First-principles data

- Co3Rh in #194, (0001) slab, d_slab = 8.1 Å: HSE06 (remark: doubtful: the cells may be in different spin or electronic states, so their differences needn't come from the stated change) mean density of states in a window of roughly ±0.2 eV centred on E_F 0.312 states/eV per atom, spin polarization near E_F -27.08 %, highest spin moment of any atom 2.265 Bohr magnetons
- Cu6La2Sr, (10-10) slab, ~13 Å thick ({11-20} of the parent hexagonal lattice), outermost Cu replaced by Li: HSE06 net spin moment 0.14 μB per atom
- LaIr2B2N in I4/mmm, Rh substituting for Ir, 1 in 10: HSE06 ΔE_sub -0.17 eV
- Pb4SSe3 in #11: PET-OMAD-S (machine-learned potential) B_0 49 GPa